DFT results

Calculations on an orthorhombic Pd3Cu13(111) slab (Amm2, orthorhombic) (slab: large) with RPBE yield an OOH adsorption energy using the revised PBE functional of Hammer, Hansen and Nørskov of 3.565 eV. With RPBE, we obtain for an orthorhombic Pd3Te2(130) slab (Cmcm, orthorhombic) (slab: large) an OOH adsorption energy using the revised PBE functional of Hammer, Hansen and Nørskov of 4.44 eV. With RPBE, we obtain for an orthorhombic K2CuVTe4(001) slab (Fddd, orthorhombic) (remark: relaxed again to a volume 12% larger than its try's) an OOH adsorption energy using the revised PBE functional of Hammer, Hansen and Nørskov of 4.33 eV. Calculations on a cubic AgCdSb(100) slab (F-43m, cubic) (slab: large) with RPBE yield an OOH adsorption energy using the revised PBE functional of Hammer, Hansen and Nørskov of 3.641 eV. With RPBE, we obtain for a monoclinic Pd5Te2(010) slab (C2/m, monoclinic) (slab: large) an OOH adsorption energy using the revised PBE functional of Hammer, Hansen and Nørskov of 3.98 eV. With RPBE, we obtain for AgRhTe4 (P21/c) (slab: large) (remark: +4.28 eV on another face) an OOH adsorption energy using the revised PBE functional of Hammer, Hansen and Nørskov of 3.94 eV. Calculations on monoclinic LiAg3In (P2_1/m, monoclinic) with RPBE (remark: +2.92 eV and +3.03 eV on other faces) yield an OOH adsorption energy using the revised PBE functional of Hammer, Hansen and Nørskov of 3.26 eV. Calculations on Pt6Cu5In (C2/m) (slab: large) with RPBE (remark: +3.98 eV and +3.38 eV on other faces) yield an OOH adsorption energy using the revised PBE functional of Hammer, Hansen and Nørskov of 3.95 eV. Calculations on the (101) surface of Cu2GeTe3 (Imm2) with RPBE (remark: relaxed again to a volume 9% larger than its try's) yield an OOH adsorption energy using the revised PBE functional of Hammer, Hansen and Nørskov of 3.46 eV.